{"formula": "H at the coincidence interface between Ru(0001) and bilayer graphene", "case": "one solute atom per 0.82 nm², matched at 13:16 surface cells, rotated by 13.9°, graphene strained by -1% and -1%", "xc": "RPBE+D4", "remark": "the same calculation in r2SCAN missed its lab check; an idealized interface, with no sites tried inside the graphene", "Rice-Wang change in the work of separation per solute atom (negative if embrittling) (solute on the graphene fracture surface) [eV]": 1.92}
{"formula": "MgNi6Ge6", "sg": "P6/mmm", "case": "r2SCAN structure", "xc": "LAK + Boltzmann transport with a constant mean free path", "remark": "not checked against measurements", "transverse orbital magnetoresistance Δρ/ρ (averaged over three axes, with field times mean free path at 100 T nm) [%]": 3.0, "transverse orbital magnetoresistance Δρ/ρ (averaged over three axes, with field times mean free path at 1000 T nm) [%]": 69, "longitudinal orbital magnetoresistance Δρ/ρ (averaged over three axes, with field times mean free path at 100 T nm) [%]": 1.6, "longitudinal orbital magnetoresistance Δρ/ρ (averaged over three axes, with field times mean free path at 1000 T nm) [%]": 25}
{"formula": "B4 zinc oxide", "case": "Cu_Zn–H_i, charge +1, spin 1/2, about Cs symmetry, nucleus: Zn with 4 O at 1.97 to 2.02 Å, 3.56 Å from the atom with the most spin", "xc": "DD-PBE0 on HSE06 geometries", "quadrupole coupling eQVzz/h of ⁶⁷Zn [MHz]": 6.63, "net spin on the atom (in its Voronoi cell) [electrons]": 0.005}
{"formula": "amorphous InGaZnO4 (quenching rate = 3 K/ps) with one O atom replaced by N", "case": "at an O site originally bonded to Zn at 1.98 Å, In at 2.15 Å, In at 2.17 Å, In at 2.19 Å", "xc": "r²SCAN", "remark": "a learned potential made the glass; not checked against measurements, and a related check on crystals missed; a single hole may be bound too weakly; one site in one model", "effective correlation energy U [eV]": 0.23}
{"formula": "gas-phase reaction MoO2Br2 → MoOBr2 + O", "xc": "r2SCAN-D4//PBE0-D3(BJ)", "remark": "not checked against measurements", "reaction enthalpy at 298 K [kJ/mol]": 622.3}
{"formula": "β-Ga2O3 (space group C2/m) doped with 3.2×10²¹ cm⁻³ W (8.33% substitution on the Ga sublattice)", "case": "periodic array of neutral dopants, site beside 6 O, at the undoped r2SCAN lattice, site symmetry m, no spin-orbit coupling", "xc": "LAK on r2SCAN geometries", "remark": "not checked against measurements", "mean energy of the majority-spin W d level in the conduction band (above the valence band edge) [eV]": 3.38, "bottom of the majority-spin W d level in the conduction band (above the valence band edge) [eV]": 2.93, "top of the majority-spin W d level in the conduction band (above the valence band edge) [eV]": 3.64, "filling of the majority-spin W d level in the conduction band [%]": 100, "share on W of the majority-spin W d level in the conduction band [%]": 79}
{"formula": "diamond cubic Si", "sg": "Fd-3m", "case": "interstitial Ni, in the lowest form on its migration path", "xc": "GGA-PBEsol", "remark": "a rival form or path lies close; the same calculation in r2SCAN missed its lab check", "relaxation volume (charge 0) [Å³]": 3.3}
{"formula": "the gas-phase dissociative ionization e⁻ + SnMe3(OCH2CF3) → SnMe2(OCH2CF3) + CH3⁺ + 2 e⁻", "xc": "B2GP-PLYP-D3(BJ)//ωB97X-D3(BJ)", "remark": "not checked against measurements", "thermochemical threshold energy at 0 K [eV]": 12.68}
{"formula": "H-terminated Si(001)-(2×1) under −3.0% biaxial strain", "case": "neutral As atom on Si's site, 2.22 nm² cell", "xc": "HSE06-D3(BJ)//r2SCAN+rVV10", "remark": "r2SCAN+rVV10 missed its lab check; its electronic state is in doubt", "segregation energy from the ninth atomic layer to the sixth atomic layer (negative if favourable) [eV]": 0.02, "segregation energy from the ninth atomic layer to the top atomic layer, with that site's H gone to the gas as ½ H2 (negative if favourable) [eV]": -0.88}
{"formula": "Mg and Zr co-doped wurtzite AlN (8.33% and 8.33% of cation sites, respectively)", "case": "(0001) film at 0% biaxial strain, one quasi-random Al40Mg4Zr4N48 cell", "xc": "r²SCAN", "remark": "the same calculation in r2SCAN+rVV10 missed its lab check", "electromechanical coupling kt² [%]": 10.3}
{"formula": "the reaction SiClI3* → SiClI2* + I* on Ni-terminated δ-Ni2Si(100) (axes b < a < c)", "xc": "optB88-vdW//rev-vdW-DF2", "remark": "the same calculation in rev-vdW-DF2 missed its lab check; the saddle has no imaginary mode on a rigid slab; the barrier may be too low, as DFT didn't follow the whole path; the saddle is mainly another motion than the bond's breaking", "activation barrier from the adsorbed reactant [eV]": 0.04, "energy of the transition state relative to the gas-phase reactant [eV]": -1.90}
{"formula": "O interstitial at the asymmetric Σ75 (3 -4 0)/(2 -11 10) GB (θ = 52.2°) in CsCl-structured NiAl", "case": "site ranked 100 of 141 from the most stable by a learned potential, 0.81 solute atoms per nm²", "xc": "r2SCAN + Landauer transport", "remark": "this method missed its lab check on pure metals' clean boundaries; may depend on the cell's size; may not be converged", "specific resistance added to the clean boundary's [fΩ m²]": 0.074, "specific resistance [fΩ m²]": 0.796, "mean electron reflection probability (incident from the (3 -4 0) grain) [%]": 44.8, "mean electron reflection probability (incident from the (2 -11 10) grain) [%]": 45.3, "Landauer conductance per area [×10¹⁵ S/m²]": 0.5660}